Calculated properties

r2SCAN gives Sr2Au4InSi3 in P-4m2 an elastic constant (C11) of 131 GPa, an elastic constant (C12) of 49.6 GPa, an elastic constant (C13) of 74.2 GPa, an elastic constant (C33) of 132 GPa, an elastic constant (C44) of 35.1 GPa and an elastic constant (C66) of 30.2 GPa.
r2SCAN predicts that ZnPt2Se3 in P-3m1 has a states at the Fermi level per eV per atom of its element (Zn 3d) of 0.003, a states at the Fermi level per eV per atom of its element (Pt 5d) of 0.066 and a states at the Fermi level per eV per atom of its element (Se 4p) of 0.080.